First-principles data

formula	space group	case	functional	remark	result
OH-terminated α-Al2O3(0001) with 15.3 bridging OH nm⁻²	-	band of the C-C stretch of CH3 bonded to C (one mode per cell) at the reacting site after the step O-H* + Hf(MeCp)2Me(OMe) → O-Hf(MeCp)2(OMe)* + CH4, supercell cross-section 1.4 nm²	rev-vdW-DF2	not checked against measurements; the product may have lower forms	infrared intensity (per cell, field normal to the surface) 0.0 km/mol
bare Mo(110) slab	-	reaction C2H3O* + H2 → C2H4O + H* at a full inhibitor layer of acetic acid (bound by AcOH → C2H3O* + O* + ½ H2; 3.9 per nm²), 1.54 nm² surface unit cell, gas-phase pressure of 10 Pa	transition-state theory on r2SCAN+rVV10	this method missed its lab check on layers' densities and losses; the loss may only thin the layer	log10 of the net rate per site in s⁻¹, ignoring competing reactions (150 °C) -5.8; log10 of the net rate per site in s⁻¹, ignoring competing reactions (250 °C) -3.3; log10 of the net rate per site in s⁻¹, ignoring competing reactions (350 °C) -1.7; log10 of the net rate per site in s⁻¹, ignoring competing reactions (450 °C) -0.6
ZB InP	-	vacancy-assisted diffusion of substitutional N on P sites, path: the lowest for long-range travel, charge +1	r²SCAN	a rival form or path lies close; this method missed its lab check	lowest principal value of the saddle's elastic dipole less the ground state's orientation average (positive if it expands the crystal) -3.2 eV; middle principal value of the saddle's elastic dipole less the ground state's orientation average (positive if it expands the crystal) 3.6 eV; highest principal value of the saddle's elastic dipole less the ground state's orientation average (positive if it expands the crystal) 12.3 eV
Al3V	I4/mmm	0.2 at.% excess Al, D022 structure	PBEsol + transition-state theory with r2SCAN vibrations	the same calculation in r2SCAN missed its lab check on diffusion in compounds; a lower path may exist	Arrhenius activation energy at 300 °C of the net-transport (not tracer) diffusivity of whole formula units (in the basal plane) 3.70 eV; log10 of the net-transport (not tracer) diffusivity of whole formula units in cm²/s at 100 °C (in the basal plane) -51.2; log10 of the net-transport (not tracer) diffusivity of whole formula units in cm²/s at 300 °C (in the basal plane) -33.7; log10 of the net-transport (not tracer) diffusivity of whole formula units in cm²/s at 400 °C (in the basal plane) -28.9
amorphous TiO2 film surface with an areal OH density of 4.1/nm²	-	tricarbonyl(trimethylenemethane)ruthenium adsorbed on a full inhibitor layer of ethanol (bound by EtOH + OH* → C2H5O* + H2O; 4.1 per nm²), simulation cell cross-section 1.46 nm²	r2SCAN+rVV10	not checked against measurements; one patch of a glass that a learned potential made	molecular adsorption energy (negative if bound) -0.70 eV
amorphous SiO2 film surface with an areal OH density of 4.1/nm²	-	reaction O-H* + HfCp(NMe2)3 → O-Hf(C5H5)(NMe2)2* + HNMe2 (HfCp(NMe2)3 = (cyclopentadienyl)tris(dimethylamido)hafnium) at a full inhibitor layer of trimethoxy(propyl)silane (bound by Si(nPr)(OMe)3 + H* → SiC5H13O2* + CH4O; 2.8 per nm²), less one molecule per cell,, 1.45 nm² surface unit cell, gas-phase pressure of 10 Pa	transition-state theory on HSE06-D3(BJ)//r2SCAN+rVV10	not checked against measurements; from a constrained structure, not a true saddle; one patch of a glass that a learned potential made; the slab has a lower form; the top may be a constrained point on the way into the layer; with estimated vibrations	log10 of the net rate per site in s⁻¹, ignoring competing reactions (150 °C) -10.1; log10 of the net rate per site in s⁻¹, ignoring competing reactions (250 °C) -9.1; log10 of the net rate per site in s⁻¹, ignoring competing reactions (350 °C) -8.5
interstitial H near the interface of SiO2 on Si(111)	-	2.0 Å into the amorphous SiO2 from interface 2, bonded to 1 O at charge +1, bonded to 1 H at charge -1	HSE	one site in one model; the defect moves or rebonds away from this site; this method missed its lab check; includes rebonding	vertical level above valence band of Si (charge 0 to +1) -0.09 eV; relaxation energy after the vertical transition (charge 0 to +1) 0.96 eV; mass-weighted displacement ΔQ between the charge states (+1/0) 5.0 amu^½ Å
layer of atomic H on the Al-terminated RuAl(100) surface	-	H at a coverage of 9.8 × 10¹⁸ atoms m⁻²	r2SCAN+rVV10 on rescaled rev-vdW-DF2 geometries	the same calculation in rev-vdW-DF2 missed its lab check on pure metals	mean adsorption energy per H atom (H taken from gaseous ½ H2, negative if exothermic) -0.20 eV